We ran HSE06 on an O-vacancy defect with both H and F introduced, close to the am-SiO₂/am-InGaZnO₄ interface in model 2 (at a depth of 0.4 Å in amorphous SiO₂ from interface 1) (remark: one site in one model; one charge is only metastable; includes a wider rearrangement of the stack; its depth differs with its charge; this method missed its lab check) and found that its defect level (+2/0) above EV of a-InGaZnO₄ is 3.04 eV.
We ran TASK on hydrogen interstitial near the heterointerface of an amorphous Al₂O₃ film on amorphous InGaZnO₄ (depth of 5.2 Å in amorphous Al₂O₃ from interface 2, 1 O neighbor(s) in charge state +1, 3 Al neighbor(s) in charge state -1) (remark: one site in one model; one charge is only metastable; the same calculation in HSE06 missed its lab check) and found that its defect level (+1/0) above EV of a-InGaZnO₄ is 4.77 eV.